Calculated properties

We ran HSE06@PBE on a sheet of WSSe [R3m] (3 layers) (remark: doubtful) and found that its IP is 3.9 eV.
We ran DFT (r2SCAN) on the (11-20) surface plane of HfMoCN [No. 156] (4.5-Å-thick slab) and found that its mean density of states in a window of roughly ±0.2 eV centred on EF is 0.672 states/eV per atom.
We ran AM05 on In4AlGaAs4Sb2 [No. 5] (remark: doubtful: it includes the strain energy of another functional's geometry) and found that its formation energy per atom is -0.2 eV/atom.
When zinc tungstate [No. 15] is calculated with PBE+D3(BJ), the computed energy band gap is 3.3 eV.
We ran PBEsol0 on neutral antisite Ge on the Si sublattice (site 5 of 5) in ordered Ge0.5Si2.5N4 [No. 6] (cell size N_atoms = 28) and found that its computed maximum bandgap in the neighbourhood of the Fermi energy is 6.135 eV and its computed ε(lowest unoccupied) − ε(highest occupied) is 6.135 eV.
When Rb2K2AlGa3H16 [No. 69] is calculated with DFT (PBEsol), the density is 2.873 g/cc, the average nearest-neighbor distance is 1.907 Å, the cell length a is 10.45 Å, the b is 10.46 Å, the cell parameter along the c axis is 10.60 Å and the Al–neighbour distance averaged over the 6 closest atoms is 1.767 Å.
We ran MS2 on the (10-10) surface plane of wurtzite magnesia (11.4-Å-thick slab) and found that its CBM depth below vacuum is 2.3 eV. As measured, MgO (Fm-3m) has an electron affinity of 1 eV.
When the (110) surface plane of AlFe2Si [No. 225] (5.9-Å-thick slab) is calculated with DFT (PBEsol) (remark: doubtful), the vacuum work function is 4.9 eV.
When Sn3Ge3Si4 [Cm] is calculated with DFT (r2SCAN), the computed ε(lowest unoccupied) − ε(highest occupied) is 0.000 eV.
We ran r²SCAN+SOC on Ge-site Sn (next to 1 Ge, 4 Si and 5 W) in WGeSi [No. 38] (x_Sn = 12.5%) and found that its mean density of states in a window of roughly ±0.4 eV centred on EF is 0.175 states/eV per atom.
When Cd-site Cu (site 3 of 3) in Cd3ZnSeTe3 [No. 160] (1/12 substitution) is calculated with DFT (PBE) (remark: doubtful: the moment doesn't fit the electron count, so bands are partly filled on this k-mesh), the cell spin magnetic moment is 0.554 Bohr magnetons and the highest spin moment of any atom is 0.102 Bohr magnetons.
We ran DFT (PBEsol) on the (110) surface plane of TiVGe2Si2 [No. 22] (8.2-Å-thick slab) and found that its average nearest-neighbor distance is 2.486 Å, its distance between the top and bottom atomic planes of the slab is 7.506 Å and its minimum distance between any two atoms is 2.398 Å.
We ran DFT (PBEsol) on WMoC [No. 18] and found that its mean density of states in a window of roughly ±0.4 eV centred on EF is 0.518 states/eV per atom.
We ran DFT (PBE) on the (010) surface of PdNiGe2 [P21/m] (5.3 Å film) and found that its average nearest-neighbor distance is 2.373 Å, its distance between the top and bottom atomic planes of the slab is 3.463 Å and its minimum distance between any two atoms is 2.309 Å.
When a neutral Hf monovacancy (site 1 of 2) in Hf2TiVO8 [No. 1] (cell size N_atoms = 36) is calculated with DFT (PBEsol) (remark: doubtful: it relaxed to a cell whose proportions differ from the given one's by over 8%), the cell spin magnetic moment is 1 Bohr magnetons and the highest spin moment of any atom is 0.567 Bohr magnetons.
When the (010) surface plane of CdHgZnTe3 [No. 44] (6.7-Å-thick slab) is calculated with DFT (PBEsol), the IP is 5.1 eV.
We ran DFT (PBEsol) on a neutral Mg monovacancy (site 1 of 2) in CaMg3H8 [No. 71] (24-atom cell, μi = μi(pure element)) and found that its E_f is 4.9 eV.
We ran DFT (PBEsol) on a neutral Al monovacancy in ordered Ga0.5Al0.5 [No. 12] (cell size N_atoms = 36) and found that its mean density of states in a window of roughly ±0.4 eV centred on EF is 0.396 states/eV per atom.
We ran PBE+D3(BJ) on neutral antisite Se on the Mo sublattice (site 2 of 2) in ordered W0.25Mo0.75Se2 [No. 187] (cell size N_atoms = 36) (remark: doubtful) and found that its cell spin magnetic moment is 0.399 Bohr magnetons and its highest spin moment of any atom is 0.142 Bohr magnetons.
We ran EAM (force field) on FeCoPd [I4mm] and found that its volume per atom is 13 Å³ per atom.
We ran PW91 on the (001) surface of MgCuAl2 [Cmcm] (10.7 Å film) and found that its mean density of states in a window of roughly ±0.2 eV centred on EF is 0.479 states/eV per atom.
We ran DFT (LDA) on an isolated sheet of MoSSe [No. 8] (layer number N = 1) and found that its IP is 5.7 eV.
We ran DFT (PBE) on GaAlSbAs [No. 6] (remark: doubtful: it includes the strain energy of another functional's geometry) and found that its mixing enthalpy with respect to R3m GaAlSb2 and R3m GaAlAs2 is 30.45 meV/atom.
We ran DFT (PBEsol) on antifluorite rubidium sulphide and found that its cell length a is 7.666 Å. As measured, Rb2S (Fm-3m) has a = 7.65 Å (antifluorite).